First-principles data

With r²SCAN+rVV10, we obtain for a single molybdenum adatom on rhodium (111) subjected to 3% in-plane biaxial compression (remark: not checked against measurements; the slab's magnetism may be an artefact) a ΔE_hop, easy direction of 0.352 eV.

With r²SCAN+rVV10, we obtain for a single Au adatom on Au(111) under 1.5% of biaxial compression (remark: not checked against measurements) a ΔE_hop, easy direction of 0.104 eV.

Calculations on one Co adatom on strained Ta(110) (εxx = εyy = +3%) with PBEsol (remark: not checked against measurements; functionals disagree on its spin) yield a ΔE_hop, easy direction of 0.636 eV.

With PBEsol, we obtain for a single Cu adatom on Mo(110) with Ru in a quarter of its top layer (remark: not checked against measurements; the added element's arrangement is assumed) a ΔE_hop, easy direction of 0.392 eV.